First-principles data

| crystal | case | functional | remark | quadrupole coupling C_Q of ⁷¹Ga [MHz] |
|---|---|---|---|---|
| In-Ga-Zn oxide (amorphous, 2:2:1 metal atomic ratio) | Ga atom (bonded to 5 O; 3.49 Å from the defect) at interstitial H (charge -1; as a hydroxyl; nearest metals In at 2.5 Å, Zn at 2.5 Å, In at 2.9 Å, Zn at 3.0 Å and In at 3.2 Å) | HSE06 on r2SCAN geometries | such values missed their lab check; a learned potential made the glass; metals trap two of the electrons, and in HSE06 such forms are almost never as stable as charge +1; includes a lasting rearrangement of the glass | 11.6 |
| InGaZnO₄ in the amorphous phase | Ga atom (bonded to 5 O; 3.55 Å from the defect) at interstitial H (charge -1; as H on metal; nearest metals In at 1.8 Å, In at 1.8 Å, Ga at 2.7 Å, Ga at 3.1 Å and In at 3.2 Å) | LAK on r2SCAN geometries | such values missed their lab check; a learned potential made the glass; usually not the lowest form at this charge | -9.5 |
| Ga₂O₃ in the amorphous phase | Ga atom (bonded to 4 O; 3.47 Å from the defect) at interstitial H (charge +1; as a hydroxyl; nearest metals Ga at 2.3 Å, Ga at 2.6 Å, Ga at 2.7 Å, Ga at 2.8 Å and Ga at 2.9 Å) | LAK on r2SCAN geometries | such values missed their lab check; a learned potential made the glass; includes a lasting rearrangement of the glass | -17.4 |
| non-crystalline Ga-Zn oxide of metal composition Ga:Zn = 1:1 | Ga atom (bonded to 4 O; 3.25 Å from the defect) at interstitial H (charge -1; as H on metal; nearest metals Zn at 1.7 Å, Zn at 1.9 Å, Ga at 2.4 Å, Ga at 3.2 Å and Zn at 3.3 Å) | HSE06 on r2SCAN geometries | such values missed their lab check; a learned potential made the glass; usually not the lowest form at this charge | 22.7 |